At the PET-OMat-S+D3(BJ) (machine-learned potential) level, BaAl2Se4 in I422 shows an E_f of -1.28 eV per atom.
According to DFT-HSE06, MgPt2Al in P4/mmm has an E_f of -1.12 eV per atom.
At the DFT-HSE06 level, BaAgSn in Imm2 (remark: doubtful: it includes the strain energy of another functional's geometry) shows an E_f of -0.57 eV per atom.
At the DFT-HSE06 level, Sc2O3 in C2/m shows an E_f of -3.68 eV per atom. In the lab, Sc2O3 (Ia-3) shows a formation enthalpy of -1910.6 kJ/mol.
According to DFT-PBEsol, ZrPtIn in P-62m has an E_f of -0.83 eV per atom.
At the MACE-MPA-0+D3(BJ) (machine-learned potential) level, ordered In0.5Ga0.5S0.5Se0.5 in P63mc shows an E_f of -0.56 eV per atom.
At the DFT-r2SCAN level, CuTaGe in I4/mmm shows an E_f of -0.20 eV per atom.
According to mBEEF, Zr2Ge in I4/mcm has an E_f of -0.80 eV per atom.
At the DFT-r2SCAN level, CaCuSn in P4/nmm shows an E_f of -0.47 eV per atom.
According to DFT-r2SCAN, Zr2VMo3N6 in P312 has an E_f of -0.93 eV per atom.
According to DFT (LDA), Sc6In2GaS3 in C2/m (remark: doubtful: it includes the strain energy of another functional's geometry) has an E_f of -1.37 eV per atom.
According to LAK, ScSn3C3N in Pm (remark: doubtful: it includes the strain energy of another functional's geometry) has an E_f of 0.23 eV per atom.
According to DFT-HSE06, SrAg2GaAl in Imm2 has an E_f of -0.27 eV per atom.
At the DFT-HSE06 level, Cd3Pt4Li in I4/mmm shows an E_f of -0.49 eV per atom.
At the DFT-PBEsol level, CrWCu8 in P2/m shows an E_f of 0.17 eV per atom.
According to DFT (LDA), ordered Ba0.5Sr0.5WO4 in I-4 has an E_f of -2.96 eV per atom.
According to optB88-vdW, Ag2GeSSe2 in Imm2 (remark: doubtful: it includes the strain energy of another functional's geometry) has an E_f of -0.18 eV per atom.
According to DFT (LDA), GaAl4N2P3 in I-4m2 has an E_f of -0.78 eV per atom.
At the DFT-r2SCAN level, Co3Pt6Ni2Pd in P-1 shows an E_f of -0.09 eV per atom.
According to r²SCAN+D3(BJ), In5Ga2As7 in I-4m2 has an E_f of -0.37 eV per atom.
At the DFT-r2SCAN level, Zn2Hg4TeSe5 in Cm shows an E_f of -0.41 eV per atom.
According to PET-OMat-S (machine-learned potential), Mg3Au2Cu in Cmmm has an E_f of -0.44 eV per atom.
At the TPSS level, Y4AgAl3 in Pmmm shows an E_f of -0.40 eV per atom.
At the SevenNet-0 (machine-learned potential) level, Ca3AsFBr2 in P4/mmm shows an E_f of -2.09 eV per atom.